DFT results

When V2Al (Fmmm) is calculated with HSE06, the ΔH$_{f}$ is -0.23 eV per atom.
When La$_{2}$CoRu$_{2}$Ni (C2/m, #12) is calculated with MACE-MPA-0 (machine-learned potential), the Voigt–Reuss–Hill shear modulus is 20.91 GPa, the Hill-averaged Young's modulus is 59.07 GPa, the VRH Poisson's ratio is 0.412, the aggregate compressional wave velocity V$_{P}$ is 3.897 km s⁻¹, the transverse sound velocity v$_{t}$ of the polycrystalline aggregate is 1.504 km s⁻¹ and the Debye temperature from elastic constants is 194.1 K.